DFT results

| crystal | system | theory | remark | ΔE‡_rev (adsorbed products → TS) [eV] |
|---|---|---|---|---|
| hydroxylated (101) face of α-cristobalite (SiO2) bearing 4.9 Q³ silanols per nm² | etch step (*O)3Zr(OH) + HCl(g) → (*O)3ZrCl + H2O(g) (HCl replacing OH; Zr in place of the reacting Si atom), 1.63 nm² cell | HSE06-D3(BJ)//r2SCAN+rVV10 | r2SCAN+rVV10 missed its lab check on barriers; a higher saddle may lie on the way; the saddle covers only a later part of the step; the saddle covers only part of the step; the saddle may be that of another motion | 0.09 |
| Si(111), with one F on each top Si atom | etch step (*Si)SiF3 + HCl(g) → *SiH + SiClF3(g) (HCl breaking the last Si-Si back bond; once the site has reacted with 2 F2), 1.15 nm² cell | r2SCAN+rVV10 | this method missed its lab check on barriers; a lower path may exist; an adsorbed atom starts beneath the surface; may include the relief of strain in an etched pit; other bonds change too | 2.55 |